Calculated properties

We ran r²SCAN+D3(BJ) on the $\mathrm{Na_{Al}}$ defect (1-fold site) in rhombohedral aluminum carbide (space group R-3m, no. 166) (2.78% Na doping) (remark: doubtful: the moment doesn't fit the electron count, so bands are partly filled on this k-mesh) and found that its total spin moment per cell is 1.778 μB and its maximum spin magnetic moment on a single atom is 0.464 μB.